Simulation summary

Crystal	Symmetry	Case	Theory	Remark	Result	measured
trigonal Ti2CuAl	P3m1	neutral vacancy on the Ti sublattice (site 4 of 4), 32-atom host supercell, chemical potentials taken from the elemental phases	PET-MAD-S 1.6 (machine-learned potential)	-	formation energy E_f 1.30 eV	-
rhombohedral barium bismuth oxide	R-3	Zn dopant on a Bi site (site 2 of 2), site fraction 1/6	r2SCAN	-	ΔE_sub -0.09 eV	-
rhombohedral Pt3Ag5	R-3m	Au dopant on an Ag site (site 1 of 3), site fraction 1/20	HSE06	-	mean density of states in a window of roughly ±0.4 eV centred on EF 0.301 states/eV per atom	-
monoclinic CaP2N4	Cc	neutral vacancy on the Ca sublattice, 28-atom host supercell, chemical potentials taken from the elemental phases	BEEF-vdW	doubtful: it includes the strain energy of another functional's geometry	formation energy E_f 7.13 eV	-
monoclinic BiSb11Te12	C2/m	far configuration	rVV10	-	pairwise interaction energy ΔE_int (positive = repulsive) -0.002 eV	-
orthorhombic InAl2N3	Imm2	-	HSE06	-	atomic volume 11.8 Å^3/atom	-
monoclinic Cu2ZnSiS3Te (010) surface	Cm	3.8-Å-thick slab	r2SCAN	-	theoretical lowest direct bandgap 2.045 eV	-
hexagonal IrZnIn2	P63/mmc	neutral Ir on the In site, supercell size: 32 atoms	PBEsol	-	mean density of states in a window of roughly ±0.4 eV centred on EF 0.334 states/eV per atom	-
cubic TiVFeCo (110) surface	F-43m	8.2-Å-thick slab	PBEsol	-	magnetic moment 0.12 μ_B/atom	-
monoclinic Pb4SnSe5 (100) surface	C2/m	6.2-Å-thick slab	HSE12	-	ionization potential (IP) 4.81 eV	-
monoclinic FrAsH (010) surface	C2/m	11.5-Å-thick slab	HSEsol	-	theoretical E_gap 0.64 eV	-
hexagonal ZnTe (zinc telluride)	P63mc	(10-10) surface, 3.7-Å-thick slab	HSE06@PBE	-	theoretical lowest direct bandgap 2.756 eV	bulk ZnTe (F-43m): band gap = 2.3 eV (bulk)
orthorhombic BaAg2Te2	Pnma	-	r2SCAN	-	theoretical largest Eg near the Fermi energy 1.114 eV; theoretical E_LUMO − E_HOMO 1.114 eV	-
monoclinic Sc4SbTe3	C2/m	Se dopant on a Te site (site 1 of 2), site fraction 1/18	r2SCAN+D3(BJ)+SOC	doubtful: it includes the strain energy of another functional's geometry	ΔE_sub -0.73 eV	-
MgTiCuIn	P4mm	(110) surface, 4.3 Å film	HSE06	doubtful: it includes the strain energy of another functional's geometry	E_surf 1.11 J/m^2	-
tetragonal FeAl3 (iron trialuminide)	P42/mnm	-	mBJ	-	median optical transition energy 2.779 eV	-
alpha-Cu3V2O8	P-1	Mo substituting for V, 1 in 4	HSE06	-	theoretical E_LUMO − E_HOMO 0.392 eV; M_tot per cell 5 μB; highest spin moment of any atom 0.756 μB	-
WC-type molybdenum mononitride	P-6m2	Br dopant on a N site, Br doping level: 12.5%	PBEsol	-	mean density of states in a window of roughly ±0.4 eV centred on EF 0.440 states/eV per atom	-
tetragonal Zr2TiAu (110) surface	P4/mmm	4.4-Å-thick slab	HSE06	-	theoretical E_gap 0.00 eV	-
inverse perovskite Sc3InN	-	-	HSE06	-	mean density of states in a window of roughly ±0.4 eV centred on EF 0.391 states/eV per atom	-
orthorhombic Y2IrNiAl (100) surface	Imm2	4.1-Å-thick slab	PBEsol	-	work function 3.34 eV	-
trigonal YbAl2Ge2	P-3m1	neutral vacancy on the Yb sublattice, 30-atom host supercell, chemical potentials taken from the elemental phases	r2SCAN	doubtful	formation energy E_f 3.04 eV	-
tetragonal Au2GaSb (110) surface	I-42d	6.4-Å-thick slab	HSE06	-	theoretical E_gap 0.00 eV	-
monoclinic MnAuO3	P21/m	-	vdW-DF-cx	not the ground state; doubtful: the moment doesn't fit the electron count, so bands are partly filled on this k-mesh	highest spin moment of any atom 3.538 μB	-